Simulation summary

Within RPBE//rev-vdW-DF2, CCHCHCHCCHC* → CCHCHCHC* + CHC* on Ir(111) is found to have an activation barrier from the adsorbed reactant of 1.52 eV. H atom transfer from adsorbed CHNH to the Si-terminated (112) surface of tetragonal WSi2, leaving HCN* was studied in r2SCAN+rVV10//rev-vdW-DF2 (remark: the same calculation in rev-vdW-DF2 missed its lab check), where its activation barrier from the adsorbed reactant equals 1.13 eV.